Calculated properties

chalcopyrite MgSnAs2 [I-42d], As on Sn's site; r2SCAN+rVV10 with HSE06 band edges; emission width at 300 K (hole capture at charge 0): 0.23 eV
RuP2O7 [P-1], (010) surface, ending in PO over O and O, from the bulk band edges; hybrid DFT (HSE06); electron affinity: 6.30 eV